DFT results

compound, symmetry, system, theory, substitution energy [eV]
anatase HfO2, -, "palladium substitutional on hafnium, -0.5% (001) epitaxial strain, dopant fraction 1/10", PBEsol, 10.8
K2Hg2BiSb, P-6m2, "Cd substituting for Hg (next to 3 Sb), 1 in 8", PET-OMat-S (machine-learned potential), -0.1
spinel Ge3N4, -, "zirconium substitutional on germanium (6-fold site), substitution level 1/12", PET-OMat-S (machine-learned potential), -2.1
FePd6Au, P4/mmm, "Zn substituting for Au, 1 in 4", PBE, -1.0